{"formula": "C2/m β-Ga2O3 with 2.5% Hf substitution on the Ga sublattice (9.5×10²⁰ dopants/cm³)", "case": "r2SCAN cell dimensions of the dopant-free crystal, periodic neutral dopants on 6-coordinate sites with O ligands, spin-orbit effects excluded", "xc": "HSE06 on r2SCAN geometries", "remark": "not checked against measurements", "mean energy of the lowest Hf d level in the conduction band (above the valence band edge) [eV]": 6.81, "bottom of the lowest Hf d level in the conduction band (above the valence band edge) [eV]": 6.72, "top of the lowest Hf d level in the conduction band (above the valence band edge) [eV]": 6.85, "filling of the lowest Hf d level in the conduction band [%]": 0.0, "share on Hf of the lowest Hf d level in the conduction band [%]": 58}